First-principles data

According to DFT (PBEsol), a neutral nitrogen vacancy (V<sub>N</sub>) (next to 4 Ge) in cubic Ge<sub>5</sub>SiN<sub>8</sub> (#216) (28-atom cell) has an average outward relaxation of the first-neighbor shell around the defect of -0.007 Å and a max. displacement of host atoms of 0.161 Å. According to DFT (PBE), a neutral Ti vacancy in TiTaC2 (Pmm2) (32-atom cell) has an average outward relaxation of the first-neighbor shell around the defect of 0.139 Å and a max. displacement of host atoms of 0.405 Å. According to DFT (PBEsol), a neutral tellurium vacancy (V<sub>Te</sub>) (site 4 of 6) in trigonal MgCd<sub>3</sub>Zn<sub>2</sub>Te<sub>6</sub> (#156) (36-atom cell) has an average outward relaxation of the first-neighbor shell around the defect of -0.645 Å and a max. displacement of host atoms of 0.944 Å. According to DFT (PBEsol), a neutral germanium vacancy (V<sub>Ge</sub>) (site 3 of 3) in orthorhombic Ge<sub>3</sub>Si<sub>5</sub> (#25) (32-atom cell) has an average outward relaxation of the first-neighbor shell around the defect of -0.321 Å and a max. displacement of host atoms of 0.408 Å.